According to r²SCAN+rVV10, monoclinic Ba3Ni2Sb4 (barium nickel antimonide) (space group C2/m) (remark: metallic, and in good metals electrons carry most of the heat) has a bulk over shear modulus of 1.68, a longitudinal sound speed of 3.26 km/s, a transverse sound speed of 1.88 km/s, a mean sound speed of 2.08 km/s, a Debye temperature of 196 K and a minimum lattice thermal conductivity of 0.39 W/(m K).
At the r2SCAN level, monoclinic CaZnP (calcium zinc phosphide) (space group C2/m) shows a bulk over shear modulus of 1.86, a longitudinal sound speed of 5.48 km/s, a transverse sound speed of 3.06 km/s, a mean sound speed of 3.41 km/s, a Debye temperature of 367 K and a minimum lattice thermal conductivity of 0.85 W/(m K).
According to r2SCAN, cubic EuTiO3 (europium titanium oxide) (space group Pm-3m) has a bulk over shear modulus of 1.71, a longitudinal sound speed of 7.08 km/s, a transverse sound speed of 4.06 km/s, a mean sound speed of 4.51 km/s, a Debye temperature of 589 K and a minimum lattice thermal conductivity of 1.6 W/(m K).
At the r2SCAN level, tetragonal Ni-Pd-Pt compound NiPd2Pt2 (space group I4/mmm) (remark: metallic, and in good metals electrons carry most of the heat) shows a bulk over shear modulus of 2.64, a longitudinal sound speed of 4.63 km/s, a transverse sound speed of 2.32 km/s, a mean sound speed of 2.60 km/s, a Debye temperature of 320 K and a minimum lattice thermal conductivity of 0.88 W/(m K).
At the r2SCAN level, tetragonal Hf-Co-Ru compound Hf4Co3Ru (space group I4/mmm) (remark: metallic, and in good metals electrons carry most of the heat) shows a bulk over shear modulus of 1.94, a longitudinal sound speed of 4.65 km/s, a transverse sound speed of 2.57 km/s, a mean sound speed of 2.86 km/s, a Debye temperature of 337 K and a minimum lattice thermal conductivity of 0.85 W/(m K).
According to r2SCAN, cubic Nb-Fe-Ru-Ga compound NbFeRuGa (space group F-43m) has a bulk over shear modulus of 1.73, a longitudinal sound speed of 6.10 km/s, a transverse sound speed of 3.49 km/s, a mean sound speed of 3.88 km/s, a Debye temperature of 481 K and a minimum lattice thermal conductivity of 1.3 W/(m K).
According to r2SCAN, orthorhombic Cr-Pd-Ag compound CrPd4Ag (space group Pmmm) (remark: metallic, and in good metals electrons carry most of the heat) has a bulk over shear modulus of 3.01, a longitudinal sound speed of 4.58 km/s, a transverse sound speed of 2.20 km/s, a mean sound speed of 2.47 km/s, a Debye temperature of 297 K and a minimum lattice thermal conductivity of 0.82 W/(m K).
According to r2SCAN, La2Rh3PdP4 (space group P-4m2) (remark: metallic, and in good metals electrons carry most of the heat) has a bulk over shear modulus of 2.46, a longitudinal sound speed of 5.48 km/s, a transverse sound speed of 2.81 km/s, a mean sound speed of 3.15 km/s, a Debye temperature of 363 K and a minimum lattice thermal conductivity of 0.93 W/(m K).
At the r2SCAN level, hexagonal Ba5Re3O15F (space group P6_3cm) shows a bulk over shear modulus of 2.62, a longitudinal sound speed of 3.89 km/s, a transverse sound speed of 1.95 km/s, a mean sound speed of 2.19 km/s, a Debye temperature of 255 K and a minimum lattice thermal conductivity of 0.66 W/(m K).
At the r2SCAN level, filled skutterudite CeFe4As12 (remark: metallic, and in good metals electrons carry most of the heat) shows a bulk over shear modulus of 1.22, a longitudinal sound speed of 5.97 km/s, a transverse sound speed of 3.73 km/s, a mean sound speed of 4.11 km/s, a Debye temperature of 480 K and a minimum lattice thermal conductivity of 1.1 W/(m K).
According to r2SCAN, trigonal CaPtIrO6 (calcium platinum iridium oxide) (space group P-31c) has a bulk over shear modulus of 2.32, a longitudinal sound speed of 4.82 km/s, a transverse sound speed of 2.52 km/s, a mean sound speed of 2.82 km/s, a Debye temperature of 358 K and a minimum lattice thermal conductivity of 1.0 W/(m K).
At the r2SCAN level, orthorhombic Pd3Se (palladium selenide) (space group Cmcm) (remark: metallic, and in good metals electrons carry most of the heat) shows a bulk over shear modulus of 3.78, a longitudinal sound speed of 3.91 km/s, a transverse sound speed of 1.73 km/s, a mean sound speed of 1.95 km/s, a Debye temperature of 227 K and a minimum lattice thermal conductivity of 0.63 W/(m K).